[r2SCAN] monoclinic Ga₂O₃, Al replacing Ga next to Li at an interstitial site, Ga site (6 × O, 1.94–2.07 Å), q = +1 (remark: such values missed their lab check, which had only other elements): initial-state Ga 2p binding-energy shift from the perfect crystal (one atom 2.5 Å from the defect's centre) = 0.61 eV, initial-state Ga 2p binding-energy shift from the perfect crystal (one atom 2.6 Å from the defect's centre) = 0.49 eV, initial-state Ga 2p binding-energy shift from the perfect crystal (one atom 3.4 Å from the defect's centre) = 0.49 eV, initial-state Ga 2p binding-energy shift from the perfect crystal (one atom 3.7 Å from the defect's centre) = 0.65 eV
[harmonic transition-state theory on rev-vdW-DF2] surface reaction CH₃N(C)CH₂CHCH₂_ads → CH₃N(C)CH₂CCH₂_ads + H_ads on single-crystal Ni(111) (remark: this method missed its lab check on barriers): log10 of the forward rate constant in s⁻¹ (200 °C) = 7.4, log10 of the forward rate constant in s⁻¹ (300 °C) = 8.5, log10 of the forward rate constant in s⁻¹ (400 °C) = 9.2, log10 of the backward rate constant in s⁻¹ (300 °C, per site at unit coverages) = 8.0
[transition-state theory on rev-vdW-DF2//r²SCAN+rVV10] bare rutile TiO2(110), reaction MeOH → OMe* + H* (dissociative adsorption), 1.15 nm² cell (remark: r2SCAN+rVV10 missed its lab check on barriers; sensitive to the slab's thickness): log10 of the rate constant of crossing the barrier in s⁻¹ (from the adsorbed state, 100 °C) = 12.0
[LC-ωPBE-D3(BJ)/SMD//B3LYP-D4 with no outer waters] [Hf(OH)₆]2- + C₆H₅NO₂ = [Hf(C₆H₄NO₂)(OH)₅]2- + H₂O (aqueous), ligand, in any protonation state: picolinate (remark: not checked against measurements, and ωB97M-V/SMD's mean absolute error on binding constants is 9.3 log units): log10 of the equilibrium constant at 25 °C = 5.5
[HSE06 on r²SCAN geometries] amorphous InGaO_x (In/Ga = 2/1), In atom (bonded to 6 O; 3.00 Å from the defect) at interstitial H (charge +1; as a hydroxyl; nearest metals In at 2.3 Å, In at 2.5 Å, In at 2.8 Å, In at 2.8 Å and In at 2.8 Å) (remark: such values missed their lab check, which had only other elements; a learned potential made the glass): quadrupole coupling C_Q of ¹¹⁵In = 200 MHz
[HSE06-D3(BJ) on r²SCAN+rVV10 geometries] antiparallel bilayer of H-WTe2 on PtS2 midway between AbC AcA and AbC BaB stacking, stacking listed bottom to top, anions in uppercase, layers strained to a common in-plane lattice constant (remark: not checked against measurements; sensitive to the layer spacing, which this method didn't relax): energy relative to AbC AcA stacking = 62.59 meV per unit cell
[r²SCAN+rVV10] a-SiO₂ with 4.1 surface OH sites per nm², band of the symmetric Si-C stretch of CH3 bonded to Si (mixed with the motion of the slab's own bonds; symmetric Si-O stretch of O bonded to two Si; one mode per cell) at the reacting site after the step O-H* + SiMe3(NMe2) → O-SiMe2(NMe2)* + CH4, cell area 1.5 nm² (remark: one small patch, and a learned potential made the glass; noisy force constants; the product may have lower forms): Cartesian force constant between the bond's two atoms (along the bond) = 15.7 eV/Å²
[r²SCAN + Landauer transport] Mo at the Σ3 (111)[1-10] symmetric tilt grain boundary (coherent twin) in fcc Rh, substituting for Rh, 1.33 solute atoms per nm² (remark: this method missed its lab check on pure metals' clean boundaries; may not be converged): specific resistance added to the clean boundary's = 0.0568 fΩ m², specific resistance = 0.130 fΩ m², mean electron reflection probability = 22.4 %, Landauer conductance per area = 1.716 ×10¹⁵ S/m²
[r2SCAN] a Si dangling bond (backed by two Si and one O) near the interface of HfO2/SiO2 on Si(001) (model 2), 0.5 Å into the Si from interface 1, the upper (001) face of Si against SiO2, total charge 0, reaction: Si• + HF → Si-F + H (remark: one path at one site in one model; not checked against measurements): reaction energy from separated reactants to separated products = -0.34 eV
[PBEsol ΔSCF on r²SCAN+rVV10 geometries] bare monoclinic HfO2(-111), C atom (in C5H7O2; bonded to 3 H and C; one of 2 alike) of reacted acetylacetone (enol) (split into C5H7O2 (on Hf) and H (on O)), coverage 0.76 per nm² (remark: not checked against measurements; other products may be lower): core-level C 1s binding-energy shift (relative to C bonded to 3 H and C in gaseous Hacac, a mean over 2 such atoms) = -0.82 eV
[r2SCAN] AsIn (100) in F4̄3m, As termination, In site 0.66 Å deeper than the outermost atom, 18.3 Å slab with In-terminated back face, cleaved at a 1.53 Å interplanar gap, geometry optimized with 1×1 periodicity (remark: the clean faces are a reconstruction, which may need heat to form; may depend on the slab's thickness): outward displacement from the bulk site = -0.01 Å, lateral displacement from the bulk site = 1.53 Å, Bader charge = 0.67 e, shortest In-As distance = 2.692 Å
[r²SCAN+rVV10] shorted parallel-plate capacitor made of (0001)-oriented WZ GaN and (111)-oriented, vanadium-terminated VN electrodes, film: 8 cation layers, single domain, electrodes: rock-salt VN strained to film (remark: not checked against measurements; an interface reacted): out-of-plane strain in the film's middle (relative to the bulk at the same in-plane lattice) = 0.1 %